Simulation summary

We ran DFT-r2SCAN on LiPt2Al (Fm-3m, No. 225) and found that its ρ is 13.27 g/cm³, its energy above the convex hull of competing phases is 18 meV/atom, its E_coh is 5.13 eV atom⁻¹ and its density of states at the Fermi level is 0.48 per eV per atom.
We ran DFT-r2SCAN on HfNiCu2 (Pmmn, No. 59) and found that its ρ is 11.25 g/cm³, its energy above the convex hull of competing phases is 33 meV/atom, its E_coh is 4.96 eV atom⁻¹ and its density of states at the Fermi level is 0.49 per eV per atom.
We ran DFT-r2SCAN on CoPd4B (I4/m) and found that its ρ is 10.26 g/cm³, its energy above the convex hull of competing phases is 118 meV/atom, its E_coh is 4.64 eV atom⁻¹ and its density of states at the Fermi level is 0.39 per eV per atom.
We ran DFT-r2SCAN on CsTa14Si14N35 (P-6, No. 174) and found that its ρ is 7.07 g/cm³, its energy above the convex hull of competing phases is 49 meV/atom, its E_coh is 6.64 eV atom⁻¹ and its density of states at the Fermi level is 0.19 per eV per atom.
When HeLu12N6 (P-6m2, No. 187) is calculated with DFT-r2SCAN, the ρ is 10.84 g/cm³, the E_coh is 5.40 eV atom⁻¹ and the density of states at the Fermi level is 0.315 per eV per atom.
When CuV2O6 (Cmce, No. 64) is calculated with r2SCAN+rVV10, the ρ is 4.20 g/cm³, the energy above the convex hull of competing phases is 99 meV/atom and the E_coh is 5.52 eV atom⁻¹.
We ran DFT-r2SCAN on Pt2Hf7N6 (R-3m) and found that its ρ is 14.76 g/cm³, its energy above the convex hull of competing phases is 126 meV/atom, its E_coh is 7.29 eV atom⁻¹ and its density of states at the Fermi level is 0.37 per eV per atom.
When NaSc9N9 (P4/mmm) is calculated with DFT-r2SCAN, the ρ is 3.94 g/cm³, the energy above the convex hull of competing phases is 77 meV/atom, the E_coh is 6.22 eV atom⁻¹ and the density of states at the Fermi level is 0.07 per eV per atom.
When Ba35GeO36 (P3m1, No. 156) is calculated with DFT-r2SCAN, the ρ is 6.07 g/cm³, the energy above the convex hull of competing phases is 70 meV/atom and the E_coh is 5.13 eV atom⁻¹.
When tetragonal SrSnO3 (I4/mcm, No. 140) is calculated with DFT-r2SCAN, the ρ is 6.38 g/cm³ and the E_coh is 5.19 eV atom⁻¹. In the lab, SrSnO3 (orthorhombic, Pnma) shows a density of 6.56 g/cm³ (powder, X-ray density).
We ran DFT-r2SCAN on Rh6Pt3Sn (R-3m, No. 166) and found that its ρ is 14.84 g/cm³, its energy above the convex hull of competing phases is 56 meV/atom, its E_coh is 5.40 eV atom⁻¹ and its density of states at the Fermi level is 1.18 per eV per atom.
We ran DFT-r2SCAN on SrLa8Zr7N16 (P-1, No. 2) and found that its ρ is 7.11 g/cm³, its E_coh is 6.35 eV atom⁻¹ and its density of states at the Fermi level is 0.246 per eV per atom.
We ran DFT-r2SCAN on CeCoGe2 (Cmcm, No. 63) and found that its ρ is 7.72 g/cm³, its energy above the convex hull of competing phases is -18 meV/atom, its E_coh is 4.75 eV atom⁻¹ and its density of states at the Fermi level is 0.83 per eV per atom.
When Tl3W2O8 (R-3m, No. 166) is calculated with DFT-r2SCAN, the ρ is 8.06 g/cm³, the energy above the convex hull of competing phases is 95 meV/atom and the E_coh is 5.18 eV atom⁻¹.
We ran DFT-r2SCAN on BeAl2SiO6 (Cmce, No. 64) and found that its ρ is 3.65 g/cm³, its energy above the convex hull of competing phases is 39 meV/atom and its E_coh is 6.40 eV atom⁻¹.
When PtWO4 (P-1, No. 2) is calculated with r2SCAN+U, the ρ is 9.53 g/cm³ and the energy above the convex hull of competing phases is 153 meV/atom.
When LiZr3Zn4 (Im-3m, No. 229) is calculated with DFT-r2SCAN, the ρ is 6.29 g/cm³, the energy above the convex hull of competing phases is 73 meV/atom, the E_coh is 3.30 eV atom⁻¹ and the density of states at the Fermi level is 0.89 per eV per atom.
When RbNa2Th6Mg8P8N6H (I4/mmm) is calculated with r2SCAN+rVV10, the ρ is 5.40 g/cm³, the energy above the convex hull of competing phases is -2 meV/atom and the E_coh is 4.89 eV atom⁻¹.
We ran DFT-r2SCAN on Sc4Te5 (I4/m, No. 87) and found that its ρ is 5.44 g/cm³, its energy above the convex hull of competing phases is 46 meV/atom, its E_coh is 4.44 eV atom⁻¹ and its density of states at the Fermi level is 0.51 per eV per atom.
When Sc7Hg2B12 (P-3m1, No. 164) is calculated with DFT-PBEsol, the ρ is 5.86 g/cm³, the energy above the convex hull of competing phases is 20 meV/atom and the density of states at the Fermi level is 0.40 per eV per atom.
When Ag2CdSiTeSe3 (Cm, No. 8) is calculated with r2SCAN+rVV10, the ρ is 5.64 g/cm³, the energy above the convex hull of competing phases is 62 meV/atom and the E_coh is 3.23 eV atom⁻¹.
When Ga6Te5Se (Cmc21) is calculated with r2SCAN+rVV10, the ρ is 5.35 g/cm³, the energy above the convex hull of competing phases is 11 meV/atom and the E_coh is 3.23 eV atom⁻¹.
When Fe4Pt5 (I4/mmm, No. 139) is calculated with DFT-r2SCAN, the ρ is 15.57 g/cm³, the energy above the convex hull of competing phases is 83 meV/atom, the E_coh is 5.48 eV atom⁻¹ and the density of states at the Fermi level is 0.77 per eV per atom.
We ran DFT-r2SCAN on Ta3Zn (Pm-3n, No. 223) and found that its ρ is 14.84 g/cm³, its E_coh is 6.27 eV atom⁻¹ and its density of states at the Fermi level is 0.942 per eV per atom.
We ran DFT-PBEsol on Cr2AlC MAX phase (P63/mmc) and found that its ρ is 5.51 g/cm³, its energy above the convex hull of competing phases is -48 meV/atom and its density of states at the Fermi level is 0.73 per eV per atom. In the lab, it shows a density of 5.24 g/cm³ (theoretical density from lattice parameters).
We ran DFT-r2SCAN on Ca2TaO4 (Pbca, No. 61) and found that its ρ is 5.79 g/cm³, its E_coh is 6.43 eV atom⁻¹ and its density of states at the Fermi level is 0.272 per eV per atom.
When SnGe4O9 (C2, No. 5) is calculated with DFT-r2SCAN, the ρ is 5.13 g/cm³, the energy above the convex hull of competing phases is 73 meV/atom and the E_coh is 4.86 eV atom⁻¹.
We ran DFT-r2SCAN on Sc3ThZrCN4 (Cm, No. 8) and found that its ρ is 6.64 g/cm³, its energy above the convex hull of competing phases is 145 meV/atom, its E_coh is 6.76 eV atom⁻¹ and its density of states at the Fermi level is 0.16 per eV per atom.
When Mo3MnSi8 (C2/m, No. 12) is calculated with DFT-r2SCAN, the ρ is 6.05 g/cm³, the energy above the convex hull of competing phases is 51 meV/atom, the E_coh is 5.15 eV atom⁻¹ and the density of states at the Fermi level is 0.07 per eV per atom.
We ran DFT-PBEsol on rock salt TaC (Fm-3m, No. 225) and found that its ρ is 14.65 g/cm³, its energy above the convex hull of competing phases is -21 meV/atom and its density of states at the Fermi level is 0.31 per eV per atom. When TaC (Fm-3m) is measured, the density is 14800 kg/m³ (rock salt).
When EuHg4P12Te (P-6) is calculated with r2SCAN+rVV10, the ρ is 6.07 g/cm³, the energy above the convex hull of competing phases is 101 meV/atom, the E_coh is 2.92 eV atom⁻¹ and the density of states at the Fermi level is 0.19 per eV per atom.
When TiO (R-3, No. 148) is calculated with DFT-r2SCAN, the ρ is 4.99 g/cm³, the E_coh is 6.48 eV atom⁻¹ and the density of states at the Fermi level is 0.463 per eV per atom. Measurements on TiO (cubic, Fm-3m) find a density of 4.95 g/cm³ (298 K). Measurements on TiO (phase not stated) find a cohesive energy of 1238.8 kJ/mol, or 6.4197 eV per atom (standard enthalpy of atomisation at 298 K).